Zr4Nb4Si8Sb4Se3S in P4mm
functional: r²SCAN
degree of flatness of the equilibrium particle shape: 7.63
proportion of the equilibrium particle surface occupied by the dominant facet type: 80 %
⟨γ⟩_Wulff: 0.45 J/m^2
E_f of a 5 nm nanoparticle: -0.721 eV/atom
degree of sphericity of the equilibrium crystal habit: 0.51

Ag2CdSnSe2S2 in C2
functional: r2SCAN+rVV10
degree of flatness of the equilibrium particle shape: 1.4
proportion of the equilibrium particle surface occupied by the dominant facet type: 34 %
⟨γ⟩_Wulff: 0.48 J/m^2

K3SbSe3S in R3c
functional: r2SCAN+rVV10
degree of flatness of the equilibrium particle shape: 1
⟨γ⟩_Wulff: 0.35 J/m^2

CsHf11Bi3 in P-3m1
functional: r2SCAN+rVV10
degree of flatness of the equilibrium particle shape: 7.58
proportion of the equilibrium particle surface occupied by the dominant facet type: 80 %
⟨γ⟩_Wulff: 0.40 J/m^2
E_f of a 5 nm nanoparticle: 0.090 eV/atom
degree of sphericity of the equilibrium crystal habit: 0.50

In2W3O12 in P213
functional: r²SCAN
remark: with most of the surface rearranged
degree of flatness of the equilibrium particle shape: 1
equilibrium crystal shape (ECS) elongation: 1

Hf7TeO16 in C2
functional: r²SCAN
degree of flatness of the equilibrium particle shape: 9.48
proportion of the equilibrium particle surface occupied by the dominant facet type: 83 %
⟨γ⟩_Wulff: 0.30 J/m^2

LiTiW3Si8N16 in P63/mmc
functional: r²SCAN
degree of flatness of the equilibrium particle shape: 9.27
degree of sphericity of the equilibrium crystal habit: 0.46

CsTaWO6 in P4122
functional: r²SCAN
remark: with most of the surface rearranged
degree of flatness of the equilibrium particle shape: 1
equilibrium crystal shape (ECS) elongation: 1.02